Computed values

gas-phase reaction PH2Ph → PH + C6H6 by transition-state theory on PBE0-D3(BJ) (remark: not checked against measurements; a structure keeps a stray imaginary mode; the products need a change of spin) -> log10 of the high-pressure rate constant in s⁻¹ (200 °C) -12.6, log10 of the high-pressure rate constant in s⁻¹ (300 °C) -8.0, log10 of the high-pressure rate constant in s⁻¹ (400 °C) -4.8
gas-phase reaction InH2(NEtMe) → InH2(NHMe) + C2H4 by transition-state theory on r²SCAN-D4//PBE0-D3(BJ) (remark: not checked against measurements) -> log10 of the high-pressure rate constant in s⁻¹ (200 °C) -14.9, log10 of the high-pressure rate constant in s⁻¹ (300 °C) -9.9, log10 of the high-pressure rate constant in s⁻¹ (400 °C) -6.4
gas-phase reaction SiH3(iBu) → SiH4 + Me2C=CH2 by transition-state theory on PBE0-D3(BJ) (remark: not checked against measurements) -> log10 of the high-pressure rate constant in s⁻¹ (200 °C) -19.2, log10 of the high-pressure rate constant in s⁻¹ (300 °C) -13.6, log10 of the high-pressure rate constant in s⁻¹ (400 °C) -9.7
gas-phase reaction BH2Ph → BH + C6H6 by transition-state theory on CCSD(T)//PBE0-D3(BJ) (remark: not checked against measurements) -> log10 of the high-pressure rate constant in s⁻¹ (200 °C) -31.1, log10 of the high-pressure rate constant in s⁻¹ (300 °C) -23.2, log10 of the high-pressure rate constant in s⁻¹ (400 °C) -17.6
gas-phase reaction SiMe3(NHiPr) → SiMe3(NH2) + propene by transition-state theory on ωB97M-V//PBE0-D3(BJ) (remark: not checked against measurements) -> log10 of the high-pressure rate constant in s⁻¹ (200 °C) -18.9, log10 of the high-pressure rate constant in s⁻¹ (300 °C) -13.3, log10 of the high-pressure rate constant in s⁻¹ (400 °C) -9.4
the gas-phase reaction Te(OtBu)2 → Te(OH)(OtBu) + Me2C=CH2 by transition-state theory on CCSD(T)//PBE0-D3(BJ) (remark: not checked against measurements) -> log10 of the high-pressure rate constant in s⁻¹ (200 °C) -10.9, log10 of the high-pressure rate constant in s⁻¹ (300 °C) -6.5, log10 of the high-pressure rate constant in s⁻¹ (400 °C) -3.4
the gas-phase reaction BiH2(NMe2) → BiH3 + MeN=CH2 by transition-state theory on CCSD(T)//PBE0-D3(BJ) (remark: not checked against measurements) -> log10 of the high-pressure rate constant in s⁻¹ (200 °C) -16.4, log10 of the high-pressure rate constant in s⁻¹ (300 °C) -11.2, log10 of the high-pressure rate constant in s⁻¹ (400 °C) -7.5
the gas-phase reaction Ga(iBu)3 → GaH(iBu)2 + Me2C=CH2 by transition-state theory on ωB97M(2)//PBE0-D3(BJ) (remark: not checked against measurements) -> log10 of the high-pressure rate constant in s⁻¹ (200 °C) -1.5, log10 of the high-pressure rate constant in s⁻¹ (300 °C) 1.1, log10 of the high-pressure rate constant in s⁻¹ (400 °C) 3.0